[r2SCAN meta-GGA] InGaZnO4 in the amorphous phase, Zn atom (neighbours O at 1.90, 1.96, 2.02 and 2.14 Å; nearest metal In at 2.82 Å; 1.96 Å from the defect) at an O vacancy (charge +2; the missing O was bonded to 1 In and 3 Zn; nearest metals Zn at 2.0 Å, In at 2.2 Å, Zn at 2.4 Å, Zn at 2.7 Å and Zn at 3.3 Å) (remark: such values missed their lab check; a learned potential made the glass; includes a lasting rearrangement of the glass): ⁶⁷Zn quadrupolar coupling constant C_Q = -22.0 MHz, EFG asymmetry parameter η = 0.81